DFT results

Within rev-vdW-DF2, the band of the O-H stretch of weakly hydrogen-bonded OH bonded to Si (one mode per cell) at the reacting site before the step O-SiMe3* + ZnEt2 → O-ZnEt* + SiMe3Et (earlier: SiMe3(NMe2) binds at O-H and loses NMe2 as HNMe2) on OH-terminated α-cristobalite SiO2(101) with 4.9 single Si-OH groups per nm² (1.6 nm² cell) (remark: not checked against measurements) is found to have an infrared intensity (per cell, field normal to the surface) of 1.2 km/mol. Within r²SCAN+rVV10, the band of the wag of PH2 bonded to Si (one mode per cell) at the reacting site after the step PH3(g) → PH2* + H* (at two neighbouring top atoms (bare Si and bare Si)) on otherwise H-covered Si(111) (1.2 nm² cell) (remark: not checked against measurements; the product may have lower forms) is found to have an infrared intensity (per cell, field normal to the surface) of 0.2 km/mol. The band of the O-H stretch of OH bonded to Ga and Ti (one mode per cell) at the reacting site after the step O-H* + TiCl4 → O-TiCl3* + HCl on amorphous InGaZnO4 surface with 6.9 OH groups per nm² (1.2 nm² cell) was studied in rev-vdW-DF2 (remark: not checked against measurements; one small patch, and a learned potential made the glass; the product may have lower forms), where its infrared intensity (per cell, field normal to the surface) equals 19 km/mol. Within r²SCAN+rVV10, the band of the symmetric N-H stretch of weakly hydrogen-bonded NH2 bonded to Si (2 modes per cell) at the reacting site after the step N-MoF5* + NH3 → N-MoF4(NH2)* + HF (earlier: MoF6 binds at N-H and loses F as HF; one surface proton had also moved) on β-phase Si3N4 (0001) surface with areal densities of 6.0 NH2/nm² and 6.0 NH/nm² (1.5 nm² cell) (remark: not checked against measurements; the product may have lower forms) is found to have an infrared intensity (per cell, field normal to the surface) of 7.8 km/mol. The band of the rock of CH3 bonded to Pt (the higher in wavenumber of 2 such; one mode per cell) at the reacting site after the step Pt(MeCp)Me3 → Pt(MeCp)Me2* + Me* on clean Mo(110) (1.1 nm² cell) was studied in rev-vdW-DF2 (remark: not checked against measurements; other bonds also changed, which the equation doesn't show; the product may have lower forms), where its infrared intensity (per cell, field normal to the surface) equals 0.2 km/mol. Within DFT-PBEsol, the band of the antisymmetric Hf-O stretch of OH bonded to two Hf (mixed with the antisymmetric Hf-O stretch of O bonded to two Hf and Mo; 2 modes per cell) at the reacting site before the step O-H* + O-MoO2Cl* → (O)2MoO2* + HCl (earlier: MoO2Cl2 binds at O-H and loses Cl as HCl) on hydroxylated m-HfO2(001) (7.6 μ-OH per nm²) (1.1 nm² cell) (remark: not checked against measurements; less sure, as it couples to atoms that were held; rough, from few k-points) is found to have an infrared intensity (per cell, summed over both in-plane directions) of 380 km/mol. The band of the antisymmetric C-H stretch of CH3 bonded to Al and Ir (the higher in wavenumber of 2 such; one mode per cell) at the reacting site before the step Cl* + AlMe2* → AlMe2Cl (earlier: AlMe2Cl monomer dissociates at its bond to Cl) on clean Ir(111) (1.0 nm² cell) was studied in rev-vdW-DF2 (remark: not checked against measurements), where its infrared intensity (per cell, field normal to the surface) equals 0.0 km/mol. The band of the antisymmetric deformation of CH3 bonded to three Ru (2 modes per cell) at the reacting site after the step InMe3 → InMe2* + Me* on clean Ru(0001) (1.0 nm² cell) was studied in r²SCAN+rVV10 (remark: not checked against measurements; the product may have lower forms), where its infrared intensity (per cell, field normal to the surface) equals 0.0 km/mol. Within rev-vdW-DF2, the band of the wag of SH2 bonded to Zn (the highest in wavenumber of 3 such; one mode per cell) at the reacting site after the step S-H* + MoO2Cl2 → S-MoO2Cl* + HCl on cubic (zinc-blende) ZnS(110) with H2S adsorbed two-thirds molecularly and one-third dissociatively as SH and H, at one molecule per surface Zn site (1.2 nm² cell) (remark: not checked against measurements; the product may have lower forms) is found to have an infrared intensity (per cell, field normal to the surface) of 1.2 km/mol. Within rev-vdW-DF2, the band of the antisymmetric Al-O stretch of OH bonded to three Al (mixed with the skeletal bend at Al bonded to six O; one mode per cell) at the reacting site after the step O-SiMe3* + AlMe3 → O-AlMe2* + SiMe4 (earlier: SiMe3(NMe2) binds at O-H and loses NMe2 as HNMe2) on hydroxyl-terminated α-Al2O3(0001) (15.3 μ-OH/nm²) (1.4 nm² cell) (remark: not checked against measurements; the product may have lower forms; less sure, as it couples to atoms that were held) is found to have an infrared intensity (per cell, field normal to the surface) of 13 km/mol. The band of the bend of GeH bonded to three Ge (2 modes per cell) beside the reacting site before the step GeH4(g) → GeH3* + H* (at two bonded surface atoms (bare Ge and bare Ge)) on Ge(110) with adsorbed H covering the rest of the surface (1.4 nm² cell) was studied in DFT-PBEsol (remark: not checked against measurements), where its infrared intensity (per cell, field normal to the surface) equals 1.2 km/mol.